HSE06 on r2SCAN geometries run on a-InGaZnO4 obtained at a quenching rate of 3 K ps⁻¹, O atom (bonded to 2 Ga and 1 Zn; 2.84 Å from the defect) at an O vacancy holding one H (charge -1; as H on metal; the missing O was bonded to 1 In, 1 Ga and 2 Zn; nearest metals Ga at 1.7 Å, Zn at 1.9 Å, In at 2.4 Å, Zn at 2.5 Å and Ga at 3.5 Å) (remark: such values missed their lab check; a learned potential made the glass; it may ionize in a larger cell; metals trap two of the electrons, and in HSE06 such forms are almost never as stable as charge +1) finished: quadrupole coupling C_Q of ¹⁷O = 4.92 MHz
ωB97X-D3(BJ) run on gaseous COI2⁻, doublet, anion of: diiodooxocarbon finished: C-O distance = 1.145 Å, C-I distance (center to ligand) = 2.630 Å, I-C-I angle = 121 degrees, I-C-O angle = 119 degrees